First-principles data

| Crystal | Case | Method | Remark | Areal number density of film O to electrode Ru contacts [per nm²] | Shortest distance from a film oxygen atom to an electrode ruthenium atom [Å] | Mean contact distance d(O_film–Ru_electrode) [Å] | Areal number density of film Zr to electrode Ru contacts [per nm²] | Shortest distance from a film zirconium atom to an electrode ruthenium atom [Å] | Mean contact distance d(Zr_film–Ru_electrode) [Å] |
|---|---|---|---|---|---|---|---|---|---|
| short-circuited Ru(0001)/Hf0.5Zr0.5O2(111)/Ru(0001) capacitor with a polar Pca2_1 film | 6 cation planes thick, ordered alloy, hcp Ru strained to fit the film, abrupt single-domain model, polarization counted from cubic fluorite, with Zn in place of all the outermost cations and 1 O removed for each outermost cation at its top interface, polarized away from the top interface, at the interface that the polarization points toward | r2SCAN+rVV10 | not checked against measurements | 6.6 | 2.05 | 2.09 | 17.7 | 3.00 | 3.44 |